Calculated properties

We ran HSE on silicon at the hafnium position neighboring indium at the hafnium position in baddeleyite-type HfO2 (remark: the host may rearrange around In_Hf–Si_Hf(+2); the host may rearrange around In_Hf(+1)) and found that its E_bind for (In_Hf-Si_Hf)[2+] from In_Hf[1+] + Si_Hf[1+] (positive = bound) is 0.49 eV.

When C on O's site next to Ga on Si's site in alpha-quartz SiO2 (P3221) is calculated with PBE0 (remark: C_O–Ga_Si can rearrange into a lower defect), the E_bind for (C_O-Ga_Si)[0] from C_O[1+] + Ga_Si[1-] (positive = bound) is 2.63 eV, the E_bind for (C_O-Ga_Si)[1-] from C_O[0] + Ga_Si[1-] (positive = bound) is 0.12 eV and the E_bind for (C_O-Ga_Si)[2-] from C_O[1-] + Ga_Si[1-] (positive = bound) is -0.72 eV.